crystal	symmetry	case	method	remark	result
4H-SiC	-	Sc<sub>Si</sub>-Va<sub>C</sub> pair, 4H polytype, charge +1, on the C site with 4 Si at 1.88 to 1.90 Å and the Si site with 4 C at 1.88 to 1.89 Å, atom: Sc with 4 C at 2.12 to 2.90 Å, part of the defect	DFT-r2SCAN	the vacancy's electrons may be shared out unevenly	ground-state Bader charge of Sc 1.67 e
GaN	-	Sc<sub>Ga</sub>-Sc<sub>Ga</sub> pair, charge 0, atom: Sc with 4 N at 2.05 to 2.07 Å, part of the defect	DFT-r2SCAN	-	ground-state Bader charge of Sc 1.86 e
TiAl<sub>3</sub>	I4/mmm	Sc<sub>Ti</sub>	DFT-r2SCAN	-	partial charge on scandium from Bader analysis 1.24 e; Sc magnetic moment 0 μ_B; defect relaxation volume 7.1 Å³; d<sub>min</sub>(Sc-Al) 2.76 Å